r2SCAN+rVV10 gives an (010)-oriented 180° domain boundary in polar orthorhombic HfO2, space group Pca2_1 (with the tetragonal pattern reversed and the polar layers in register, which is locally Pbca, strained across the polar axis by +3% along a and 0% along b) (remark: not checked against measurements) an areal energy density of the domain wall of 5.2 mJ/m², a DW motion barrier for a uniform one-step displacement of the whole wall, O confined to its cation tetrahedron of 747.7 mJ/m², a critical field for rigid domain-wall motion at 0 K with oxygen remaining in its cation tetrahedron of 47 MV/cm, a polarization discontinuity across the wall, O retained in its cation tetrahedron of 94.1 μC/cm² and a domain-wall expansion (wall-normal) of -5 pm.